Calculated properties

We ran HSE06+SOC on electrons in Sb2S3 [P-1] and found that its Seebeck coefficient S at T = 300 K and doping concentration 1e+21 cm⁻³ is -34 μV K⁻¹. We ran r2SCAN+SOC on Ge3As2P [C2/m] (remark: The undoped crystal's own electrons and holes change the coefficient by 10 μV/K or more up to 10¹⁸ per cm³ at 600 K and up to 10¹⁹ at 900 K, and the second set's often at heavier doping and lower temperature too. Those values hang on the gap, and on giving electrons and holes the same relaxation time. r2SCAN usually makes a gap too narrow. HSE06 gives these bands a gap of 0.98 eV) and found that its electrical conductivity per relaxation time σ/τ of the undoped material at 300 K is 6.1e-06 ×10¹⁸ per Ω m s. When the La_Ba defect in monoclinic barium magnesium disilicate (in the growth regime where the defect forms most readily) is calculated with r2SCAN with HSE06 band edges (remark: further charges may be stable), the E_form (EF at midgap) is -0.57 eV. We ran r²SCAN on CuAuIn2S4 [Fmm2, no. 42] and found that its principal component of the electric field gradient at the gold site is -45.2 ×10²¹ V/m² and its asymmetry parameter of the electric field gradient at Au is 0.39. When Sc4OsHg3 [P4/mmm, no. 123] is calculated with r²SCAN, the principal component of the electric field gradient at the osmium site is 16.3 ×10²¹ V/m², the asymmetry parameter of the electric field gradient at Os is 0.00, the modulus of the osmium nuclear quadrupole coupling e²Qq/h is 339 MHz and the Os NQR frequency ν_NQR (highest line) is 170 MHz. We ran r²SCAN on Ag3Au4In [I4/mmm, no. 139] and found that its principal component of the electric field gradient at the gold site is -5.08 ×10²¹ V/m², its asymmetry parameter of the electric field gradient at Au is 0.98, its modulus of the gold nuclear quadrupole coupling e²Qq/h is 67.2 MHz and its Au NQR frequency ν_NQR (highest line) is 38.6 MHz. When Ba2RuH6 [Fm-3m, no. 225] (at T = 300 K) is calculated with r²SCAN, the lattice thermal conductivity κL is 7.0 W/m-K, the κL (isotopically pure) is 7.1 W/m-K, the lattice thermal conductivity of a polycrystal with 100 nm grains is 4.5 W/m-K, the lattice thermal diffusivity is 4.8 mm²/s and the heat-capacity-weighted anharmonic phonon linewidth as a percentage of frequency is 3.4. We ran r2SCAN+SOC on Ta3S2 [Aem2, no. 39] (remark: The undoped crystal's own electrons and holes change the coefficient by 10 μV/K or more up to 10²⁰ per cm³ at 300 K, up to 10²⁰ at 600 K and up to 10²¹ at 900 K, and the second set's often at heavier doping and lower temperature too. Those values hang on the overlap, and on giving electrons and holes the same relaxation time. r2SCAN can close a real gap) and found that its Seebeck coefficient at zero doping and T = 300 K is 5 μV K⁻¹ and its Seebeck coefficient at zero doping and T = 600 K is 8 μV K⁻¹.